- ordered SrZr₀.₅Ti₀.₅O₃ (C2/m, no. 12), biaxially strained by +1.6% in the (001) plane: r²SCAN static dielectric constant κ 118.4
- RbAuSe₂O₈ (P1̄, no. 2): GGA-PBEsol static dielectric constant κ 7.6
- Sr₂RuH₆ (Fm3̄m, no. 225): r²SCAN static dielectric constant κ 9.8
- CaMgSe₂ (R3m, no. 160): GGA-PBEsol static dielectric constant κ 14.2
- CaZn₃Se₄ (Pm, no. 6): r²SCAN static dielectric constant κ 9.2
- SrYAgSe₃ (Cmcm, no. 63): GGA-PBEsol static dielectric constant κ 18.1
- Li₃PTeSe₃ (Cm, no. 8): r²SCAN static dielectric constant κ 8.1
- MgZn3S4 (P-4m2), on the lattice of CdZn3S4: GGA-PBEsol static dielectric constant κ 8.7
- ordered BeMg₀.₅Hg₀.₅Se₂ (I4̄, no. 82): r²SCAN static dielectric constant κ 10.5
- Mg2ZrGeN4 (Pmn21): GGA-PBEsol static dielectric constant κ 11.0
- Rb₂PdF₃Cl (Amm2, no. 38), in the K₂PdF₃Cl lattice: r2SCAN+D3(BJ)-ATM static dielectric constant κ 4.5
- sodium indium tungstate (NaInW₂O₈) (P3̄m1, no. 164): r²SCAN static dielectric constant κ 6.8
- ScPS₂ (Cm, no. 8): r²SCAN static dielectric constant κ 10.0
- ordered Na₀.₇₅Li₀.₂₅HS (P1, no. 1), in the Na₃LiH₄Se₄ lattice: GGA-PBEsol static dielectric constant κ 5.7
- NaBeAs (P4/nmm, no. 129): GGA-PBEsol static dielectric constant κ 13.6
- tetragonal silver thiogallate: GGA-PBEsol (remark: doubtful) static dielectric constant κ 10.2 [experimental value: static permittivity 8.37 (chalcopyrite)]